crystal & system & functional & remark & result \\
\hline
low-density a-InGaZnO$_{4}$ (ρ = 4.75 g/cm³) & Ga atom (bonded to 4 O; 3.96 Å from the defect) at an O vacancy (charge 0; the missing O was bonded to 2 In and 1 Ga; nearest metals Ga at 1.4 Å, In at 1.7 Å, In at 2.3 Å, Ga at 3.3 Å and Zn at 3.8 Å) & r2SCAN & such values missed their lab check; a learned potential made the glass & NQCC C_Q for Ga-71 12.6 MHz; quadrupolar asymmetry 0.69 \\
interstitial sulfur atom inside an isolated MoS$_{2}$ monolayer (2H polytype) with both in-plane lattice constants reduced by 2% & - & rev-vdW-DF2 & the same atoms are lower as another defect; not checked against measurements & binding energy of the free neutral atom to the sheet (positive if bound) -3.92 eV \\